First-principles data

When a complex of a carbon substitutional and a chlorine interstitial in Si (charge -1, Cs but nearly C3v symmetry) is calculated with HSE06 at r2SCAN's lattice, the average distance between the defect C and its 3 neighbouring Si atoms in a supercell of 64 lattice sites sampled at a single k-point is 1.903 Å and the Cl–Si bond length at the defect (64-site supercell, single k-point) is 2.041 Å.